First-principles data

| crystal | space group | case | functional | remark | bulk modulus [GPa] |
|---|---|---|---|---|---|
| Hf4Rh4Sb3As | No. 215 | - | SevenNet-l3i5 (machine-learned potential) | - | 144 |
| Ti2Nb2Cu3 | No. 156 | - | PET-MAD-S 1.6 (machine-learned potential) | - | 148 |
| Mg2Cd3S4Se | No. 119 | - | r2SCAN | - | 59 |
| HfAgZn2 | No. 225 | - | N12 | - | 112 |
| Ca3GeSe4 | No. 123 | - | MACE-MPA-0 (machine-learned potential) | - | 51 |
| Ge5MoRh4 | P4/mmm | - | r2SCAN | - | 194 |
| LaCoAs | No. 109 | - | HSE06 | doubtful: a missing or small moment may come from starting with too little spin, or none | 106 |
| Cu7Pb | Fm-3m | - | PET-OMAD-S (machine-learned potential) | - | 130 |
| HfSnS2Se2 | No. 8 | - | r²SCAN+rVV10 | - | 33 |
| ordered Ti0.25Zr0.75Ni | No. 47 | - | PET-OMat-S (machine-learned potential) | - | 132 |
| K2TiPoO6 | No. 225 | - | PET-MAD-S 1.6 (machine-learned potential) | - | 153 |
| L10 NiPd | - | - | PET-OMat-S (machine-learned potential) | - | 175 |
| Sc4Sb2AsP | No. 164 | - | MACE-MPA-0 (machine-learned potential) | - | 74 |
| VReFe4 | No. 216 | - | r2SCAN | - | 179 |
| GaAlBP3 | No. 8 | keeping the GaAlBAs3 lattice | HSE06 | - | 60 |
| Ti3CrTe6 | No. 148 | - | PBEsol | - | 54 |